Computed values

We ran B2GP-PLYP-D3(BJ)//ωB97X-D3(BJ) on the gas-phase dissociation EtSH → CH3CHSH + H (parent molecule: ethanethiol) (remark: not checked against measurements) and found that its dissociation energy at 0 K is 3.88 eV.